Computed values

We ran r2SCAN on PaRhP (P63/mmc) and found that its calculated bandgap energy is 0.00 eV.